First-principles data

wurtzite CdSe (P63mc) with Cl on 2.78% of the Se sites (4.9×10²⁰ cm⁻³), periodic array of neutral dopants, at the undoped r2SCAN+rVV10 lattice, no spin-orbit coupling
functional: LAK on r2SCAN geometries
remark: not checked against measurements
Fermi level position above the CBM: 0.988 eV

carbon-doped BP (F-43m) with a dopant concentration of 6.7×10²⁰ atoms/cm³ (1.56% of the boron replaced), periodic dopants in the neutral charge state, lattice vectors of the r2SCAN-relaxed undoped host, spin-orbit effects omitted
functional: r2SCAN
remark: not checked against measurements; the Fermi level is uncertain
Fermi level position above the CBM: 0.151 eV